Computed values

Q: What does EAM (force field) give for MgNi5 in Cmmm?
A: The G<sub>VRH</sub> is 30.68 GPa, the Young's modulus (Voigt–Reuss–Hill average) is 84.83 GPa, the Poisson's ratio ν<sub>H</sub> in the Hill approximation is 0.382, the longitudinal wave speed c<sub>L</sub> in a polycrystal is 4.920 km/s, the v<sub>t</sub> (polycrystal) is 2.147 km/s and the θ<sub>D</sub> from elastic constants is 305.4 K.

Q: What does vdW-DF2 give for SrCaMgN<sub>6</sub>C<sub>6</sub>O<sub>6</sub> in R3?
A: The formation energy is -1.3 eV/atom.

Task: estimate the HSE06 result for Cu<sub>2</sub>GeSSe<sub>2</sub> in Cmc2<sub>1</sub> (ε<sub>biax</sub> = -1.2% in the (010) plane).
Answer: cell volume per atom 20 Å³ per atom

Task: estimate the rVV10 result for MgSbO<sub>2</sub>F in P2<sub>1</sub>/m (-2% [001] uniaxial strain).
Answer: strain energy per atom 1.260 meV/atom and tension-positive uniaxial stress -1.480 GPa

Q: What does HSE06 give for HfNbFe in Imma (at the lattice parameters of TaNbFe) (remark: without LO-TO splitting)?
A: The highest Γ-point phonon frequency is 355 cm^-1.

Q: What does AM05 give for Ta<sub>2</sub>Nb<sub>4</sub>Mo<sub>3</sub>W<sub>3</sub> in I4/mmm?
A: The cell volume per atom is 16 Å³ per atom.

Q: What does r²SCAN give for W6B3C in Amm2 (remark: without LO-TO splitting)?
A: The highest Γ-point phonon frequency is 588 cm^-1.

Q: What does r²SCAN give for ordered Sn<sub>0.5</sub>Si<sub>0.5</sub>O<sub>2</sub> in P2/c?
A: The unit-cell edge length a is 4.471 Å, the length of lattice vector b is 5.376 Å, the unit-cell parameter c is 4.826 Å, the calculated density is 6.046 g/cm³, the ⟨d<sub>NN</sub>⟩ is 1.815 Å and the angle β between the conventional lattice vectors a and c is 93.40 degrees.

Q: What does r²SCAN give for AgAcPH in P4/nmm ([100]–[001] shear strain: +2.4%)?
A: The strain energy per atom is 1.874 meV/atom and the shearing stress is 1.309 GPa.

Task: estimate the PET-OMAD-S (machine-learned potential) result for Ta<sub>4</sub>NbW in C2/m (ε<sub>biax</sub> = -0.8% in the (010) plane).
Answer: strain energy per atom 1.222 meV/atom and ⟨σ<sub>∥</sub>⟩ (tension positive) -1.388 GPa

Q: What does PET-MAD-S 1.6 (machine-learned potential) give for NaBiSSe in R3m (remark: without LO-TO splitting)?
A: The highest Γ-point phonon frequency is 225 cm^-1.

Task: estimate the r2SCAN+SOC result for TaRh2 in Cmcm (-3.6% biaxial strain in the (010) plane).
Answer: cell volume per atom 15 Å³ per atom

Task: estimate the HISS result for TiTaAl6 in C2/m.
Answer: calculated electronic band gap 0.0 eV

Task: estimate the LDA result for SrMgO2 in P4/nmm (remark: doubtful: it includes the strain energy of another functional's geometry).
Answer: formation energy -2.9 eV/atom

Q: What does PET-MAD-S 1.6 (machine-learned potential) give for Pd<sub>4</sub>Te in P-42<sub>1</sub>c?
A: The G<sub>VRH</sub> is 28.74 GPa, the Young's modulus (Voigt–Reuss–Hill average) is 80.58 GPa, the C<sub>11</sub> is 172.9 GPa, the C<sub>12</sub> is 121.1 GPa, the C<sub>13</sub> is 124.2 GPa and the C<sub>33</sub> is 150.6 GPa.

Q: What does PBEsol give for Ag2SnTe3 in Cmc21?
A: The cell volume per atom is 32 Å³ per atom.